First-principles data

## B3P2As [P3m1], (11-20) surface, 9.8 Å film
SCAN results
electron affinity χ: 4.94 eV

## orthorhombic Ag2CdGeS4 [Pmn2_1], Pb replacing Ge, substituted fraction x = 1/4
GGA-PBEsol results
substitution energy: 1.15 eV

## rock-salt ZrN [Fm-3m], O substituting for N, 1 in 16
MACE-MPA-0 (machine-learned potential) results
substitution energy: -1.61 eV

## orthorhombic ZrGe3 [Cmcm]
PET-OMat-S (machine-learned potential) results
heat of formation: -0.37 eV/atom

## KRuO3 [R-3m], (10-11) surface, 17.9 Å film
r²SCAN results
E_vac − EF: 3.26 eV

## tetragonal MgY4Te5 [I4/m], neutral Y self-interstitial, 30-atom simulation cell, with respect to the elemental phases
GGA-PBEsol results
formation energy E_f: 2.01 eV

## rhombohedral Sc2SiSe (11-20) surface [R-3m], 3.8 Å thick
vdW-DF2 results
electron affinity χ: 3.87 eV

## trigonal LaGa2Si2 [P-3m1], As replacing Si, substituted fraction x = 1/18
GGA-PBEsol results
density of electronic states g(E) within roughly 0.4 eV on either side of the Fermi level: 0.396 states/eV per atom